NaLi3I4 [Pm-3m] by DFT-PBE → Debye temperature from elastic wave velocities 190.8 K
Mo2WTaSe8 [Pmm2, orthorhombic], Sb substituting for Se (next to 1 Mo and 2 W), sublattice concentration 1/16 by rev-vdW-DF2 → substitutional energy 2.1 eV
AlGa3In2N6 [P3m1, trigonal], O substituting for N (site 6 of 6), sublattice concentration 1/24 by DFT-r2SCAN (remark: doubtful) → substitutional energy -1.4 eV
Ga2SeS, isolated sheet by WC → electron affinity (EA) 3.6 eV
W4S7Se [P3m1, trigonal], P substituting for Se, sublattice concentration 1/4 by r2SCAN+rVV10 → computed largest Eg near the Fermi energy 0.721 eV, computed highest occupied to lowest unoccupied eigenvalue gap 0.000 eV
Os3RuP8 [C2/m] by DFT-PBEsol → longitudinal wave velocity of the polycrystalline aggregate 7.045 km s⁻¹, speed of sound (shear waves, polycrystal) 4.269 km s⁻¹, Debye temperature from elastic wave velocities 576.2 K
beta-TaNO [P21/c, monoclinic] by DFT-PBEsol → ΔHf -2.1 eV atom⁻¹
Y4P3S [Pm-3m] by AM05 → DOS within ~0.4 eV of EF 0.203 states/eV per atom
beta-mercury(II) sulfide by DFT-r2SCAN → a 5.938 Å, density ρ 7.380 g cm⁻³, average nearest-neighbor distance 2.571 Å, minimum atomic pair distance r_min 2.571 Å; vs experiment: a = 5.85 Å (zincblende, 300 K), density 7.7 g/cm³ (metacinnabar (α', cubic))
Al3Ga3N3As2P [P31m, trigonal] by DFT-PBEsol → DOS within ~0.4 eV of EF 0.118 states/eV per atom
Cd3SSe2 [Imm2] by DFT-PBEsol → V/N 27 Å³/atom
FeCo [Cmmm, orthorhombic], (010) face, thickness t = 11.9 Å by DFT-PBEsol → average nearest-neighbor distance 2.392 Å, vertical distance between the film's topmost and bottommost nuclei 10.05 Å, minimum atomic pair distance r_min 2.349 Å
CaGe2O5 [P-1, triclinic], neutral O-site vacancy (site 5 of 5), supercell size: 32 atoms by DFT-PBE → computed largest Eg near the Fermi energy 2.161 eV, computed highest occupied to lowest unoccupied eigenvalue gap 2.161 eV
Ga2AlIn3S3Se3, isolated sheet by DFT-PBE (remark: doubtful) → electron affinity (EA) 4.2 eV
calcium nitride chloride [R-3m, rhombohedral], (11-20) face, thickness t = 7.2 Å by HSE06@PBE → computed energy gap 2.1 eV
WReO6 [P4/mmm], Ta substituting for W, 1 in 4 by DFT-PBEsol (remark: doubtful) → substitutional energy -1.3 eV
AlInS3 [R3c, rhombohedral] by DFT-PBEsol → V/N 19 Å³/atom
TaFeSb [I-4m2], neutral Ta-on-Fe antisite, under -0.5% of biaxial strain in the (001) plane (on the ordered crystal's own axes), 24-atom cell by DFT-PBEsol (remark: doubtful: the moment doesn't fit the electron count, so bands are partly filled on this k-mesh) → net magnetic moment of the simulation cell (spin only) 1.187 μB, largest atomic spin magnetic moment 0.280 μB
Li5GaN2Te [P4/mmm], Sb substituting for Te, 1 in 4 by PBE+D3 (remark: doubtful: the moment doesn't fit the electron count, so bands are partly filled on this k-mesh) → net magnetic moment of the simulation cell (spin only) 0.852 μB, largest atomic spin magnetic moment 0.246 μB
Ga2AlPAs2 [Imm2, orthorhombic] by HSE06@PBE → computed Eg (direct) 1.840 eV
Ge4HfSn2SiO16 [P1, triclinic] by DFT-PBEsol → V/N 16 Å³/atom
NaLiCl2 [R-3m], (11-20) surface, 7.5 Å film by PBE+D3(BJ) → E_vac − E_VBM 6.6 eV
SnGeTe2 [C2/m, monoclinic], (11-20) face, thickness t = 8.6 Å by DFT (LDA) (remark: doubtful: it includes the strain energy of another functional's geometry) → specific surface energy 0.5 J/m²
HgCdSSe [R3m, rhombohedral], (11-20) face, thickness t = 8.5 Å by DFT (LDA) → E_vac − E_VBM 5.9 eV